Computed values

orthorhombic La3MgCu3 (#63), (130) slab
functional: DFT (r2SCAN)
r2SCAN E_ads(CH4, molecular): -0.19 eV

tetragonal MgGa2SiN4 (#121), Si antisite on the Mg site
functional: a hydrogen-like model (on r²SCAN's band mass)
remark: a hydrogen-like estimate
depth of the defect donor level from the conduction band edge (HSE06 hybrid functional): 0.05 eV
ionisation energy of the defect's deepest level with respect to the nearer band edge (HSE06): 0.19 eV

cubic HgCd7Te8 (#216)
functional: DD-RSH-CAM with spin-orbit coupling
calculated band gap: 1.35 eV

orthorhombic Ca2AuZn5 (#63), (150) slab
functional: DFT (r2SCAN)
surface formation energy: 0.88 J m-2

In2TeO6 (P42/mnm)
functional: DFT (r2SCAN)
enthalpy of formation: -1.56 eV atom⁻¹

Cr3Si-type Nb3Sb
functional: DFT (r2SCAN)
mass density: 9.02 g/cm^3
E_compound − E_competing phases: -140 meV per atom
cohesive energy: 5.80 eV atom⁻¹
electronic density of states at the Fermi level N(E_F): 0.33 per eV per atom
experiment: density 8.83 g/cm³ (β-W)

rhombohedral Bi4Te5S (#166)
functional: r²SCAN+rVV10
net magnetization: 0.00 μB per atom

tetragonal LaCoSi (#129)
functional: r²SCAN+rVV10
elongation of the equilibrium crystal habit: 1
flatness of the equilibrium crystal habit: 2.57
area fraction of the dominant facet family in the Wulff shape: 52 %
weighted surface energy of the Wulff shape: 0.99 J m-2
formation energy of a 5-nanometer particle: -0.462 eV atom⁻¹
sphericity of the equilibrium crystal shape: 0.80

La4Ag3Ga (P4/mmm), species: CH4 H2
functional: DFT (r2SCAN)
energy released on CH4 uptake: 3.31 eV per molecule
relative mass taken up as CH4 in the first step: 0.90 %
energy released on H2 uptake: 2.04 eV per molecule
relative mass taken up as H2 in the first step: 0.32 %

triclinic Ag6Cd2Sn (#2)
functional: r²SCAN+rVV10
elongation of the equilibrium crystal habit: 1.01
flatness of the equilibrium crystal habit: 1.04
weighted surface energy of the Wulff shape: 1.012 J m-2
formation energy of a 5-nanometer particle: 0.119 eV atom⁻¹
sphericity of the equilibrium crystal shape: 0.94

Ti3TaGa2N2 (P3m1)
functional: DFT (r2SCAN)
calculated band gap: 0.00 eV

cubic AlN (#225), C-for-N substitution
functional: the study of a defect (r²SCAN, against HSE06's band edges, with one trapped carrier's self-interaction removed)
defect formation energy at mid-gap under the most favorable growth conditions: 0.38 eV

Y5Te7 (C2/m)
functional: r²SCAN+rVV10
elongation of the equilibrium crystal habit: 1
flatness of the equilibrium crystal habit: 1.13
area fraction of the dominant facet family in the Wulff shape: 44 %
weighted surface energy of the Wulff shape: 0.577 J m-2
formation energy of a 5-nanometer particle: -1.494 eV atom⁻¹
sphericity of the equilibrium crystal shape: 0.89

monoclinic Ba2Cu2Cd2S5 (#12)
functional: r²SCAN+rVV10
cell volume per atom: 22.6 Å³ per atom

Os2Pt (Cmcm)
functional: DFT (r2SCAN)
G: 149 GPa
modulus of elasticity: 393 GPa

monoclinic Y24AgAl7O48 (#8)
functional: DFT (r2SCAN)
remark: the magnetic order is undecided
maximum magnetic moment on an individual atom: 0.47 μB
μ_0M: 0.02 T
energy gain of the FM state over the most stable alternative spin configuration: 0.0 meV per magnetic atom